Calculated properties

A surface O atom (bonded to H and Si, and to Hf of the adsorbate; 0.1 Å above the adsorbate-free surface's top heavy atom) beside the adsorbed product of the step O-Hf(C5H5)(NMe2)2* + H → O-Hf(C5H5)(NMe2)* + HNMe2 (earlier: HfCp(NMe2)3 binds at O-H and loses NMe2 as HNMe2) on α-cristobalite SiO₂ (101) with silanol number αOH = 4.9 nm⁻² (single silanols) (adsorption density 0.61 nm⁻²) was studied in r2SCAN on r2SCAN+rVV10 geometries (remark: the product may have lower forms), where its Bader charge of O (ground state) equals -1.48 e.